Calculated properties

According to PBEsol on HSE06 geometries, a molybdenum substitutional in diamond cubic elemental silicon (charge -1, spin 1/2, about D2d symmetry, nucleus: Si with 4 Si at 2.35 to 2.36 Å, 5.94 Å from the atom with the most spin, mean of 4 alike) has a Voronoi spin population of the atom of 0.005 electrons.